First-principles data

GGA-PBEsol gives a film with its surfaces parallel to the (0001) planes of cobalt sesquiselenide (ca. 10 Å thick, outermost cobalt exchanged for manganese) (remark: doubtful: the cells may differ in a second way, such as a distortion that only some of them made, so their differences needn't come from the stated change) a work function of 5.09 eV.
HISS+SOC gives the (10-10) surface of TaIrCo in P63/mmc (7.3 Å film) a work function of 3.42 eV.
HSEsol predicts that a film with its surfaces parallel to the (110) planes of Fe$_4$Ge (ca. 9 Å thick, outermost iron exchanged for cobalt) (remark: doubtful) has a work function of 4.11 eV.
MS-B86bl predicts that a (10-10) film of Hf2Ni4ZnGa (about 10 Å thick) has a work function of 3.68 eV.
r²SCAN gives the Np$_2$Se$_5$(001) surface in No. 137 (slab thickness = 10.3 Å) a work function of 4.72 eV.
r²SCAN predicts that the GaLa$_2$Te(11-20) surface in No. 166 (slab thickness = 8.6 Å) has a work function of 2.49 eV.
GGA-PBEsol predicts that the Al$_4$V$_2$Y(101) surface in No. 139 (slab thickness = 8.2 Å) has a work function of 4.54 eV.
LDA gives the MgSr$_4$Ba$_5$(110) surface in No. 123 (slab thickness = 6.1 Å) a work function of 0.95 eV.